Computed values

1. ordered AlTe0.5Se0.25S0.25 [No. 156]: PBE+D3(BJ) (remark: doubtful) orientationally averaged electronic relative permittivity ε_r,∞ 7.670, zero-frequency electronic refractive index (directional average) 2.769